Formula & Symmetry & Theory & Lowest principal value of ρe-ph at 300 K from the r2SCAN functional [micro-ohm cm] & Resistivity ratio of the least conductive to the most conductive direction at the r2SCAN level & ρph(77 K) from Ziman's formula with r2SCAN [micro-ohm cm] & Phonon-limited temperature coefficient of resistivity α (r2SCAN, 300 K) [% per K] & Electron transport lifetime τtr at 300 K (Drude model, r2SCAN) [fs] & r2SCAN plasma frequency [eV] \\
\hline
Sc2SnSb & Cmcm & r2SCAN meta-GGA & 24.37 & 2.57 & 6.28 & 0.359 & 18.7 & 2.62 \\